First-principles data

Within ωB97M-V//r2SCAN+rVV10, the reaction Mo(PhEt)2 → Mo(PhEt)* + PhEt (Mo(PhEt)2 = bis(ethylbenzene)molybdenum) on α-cristobalite SiO$_2$(101) at a coverage of 4.9 Cl nm⁻² (1.63 nm² periodic slab model) (remark: r2SCAN+rVV10 missed its lab check on barriers; a higher saddle may lie on the way; a lower path may exist) is found to have an E$_{TS}$ − E$_{IS}$, with the adsorbed state as initial state (IS) of 2.53 eV and an energy of the transition state with respect to the separated reactants of 1.77 eV.

The reaction C3H7O* + H2O → iPrOH + OH* at a full inhibitor layer of isopropanol (bound by iPrOH + OH* → C3H7O* + H2O; 5.0 per nm²) on a-HfO$_2$ with an OH site density of 6.7 sites/nm² (in-plane cell area 1.19 nm², pressure of the gas 10 Pa) was studied in transition-state theory on r2SCAN+rVV10 (remark: this method missed its lab check on layers' densities and losses; an unconfirmed saddle; one patch of a glass that a learned potential made; the top comes before the co-reactant splits; with estimated vibrations), where its Arrhenius activation energy at 250 °C, relative to the adsorbed state equals 0.83 eV, its log10 of the frequency factor for reaction of the adsorbed molecule in s⁻¹ at 250 °C equals 15.4, its decadic logarithm of the rate coefficient in s⁻¹ for reaction out of the adsorbed state at 250 °C equals 7.4 and its decadic logarithm of the reaction probability per incident molecule at 250 °C equals -2.4.

The reaction Ru(CO)3(tmm·H)* + H2 → RuH(CO)3(tmm·H)* + H* (with that H on an atom that held the fragment) on TiN(111), with a full layer of O in the places of the next N, and H on one O in three, carrying the product of O-H* + Ru(tmm)(CO)3 → O-Ru(CO)3(tmm·H)* (0.93 nm² periodic slab model) was studied in r2SCAN+rVV10 (remark: not checked against measurements; a product has no bond to the surface, and might desorb; other bonds change too; the precursor's own reaction is doubtful; the reference surface relaxed to a lower form), where its reaction energy with the products still adsorbed, referenced to the separated reactants equals -0.35 eV.

Within optB88-vdW//r2SCAN+rVV10, the reaction Ru(EtCp)2 → C14H17Ru* + H* (by C-H scission; Ru(EtCp)2 = bis(ethylcyclopentadienyl)ruthenium) at a full inhibitor layer of (diethylamino)trimethylsilane (bound by SiMe3(NEt2) → SiC7H18N* + ½ H2; 1.9 per nm²) on clean ruthenium (0001) surface (1.57 nm² periodic slab model) (remark: not checked against measurements; the inhibitors move aside, over an unknown barrier) is found to have an energy of the transition state with respect to the separated reactants of 0.53 eV, an E$_{TS}$ − E$_{IS}$, with the adsorbed state as initial state (IS) of 1.34 eV, a transition-state energy difference between the inhibited and uninhibited surfaces (inhibited − uninhibited, each at its best site) of 2.21 eV and a reaction energy with the products still adsorbed, referenced to the separated reactants of -0.18 eV.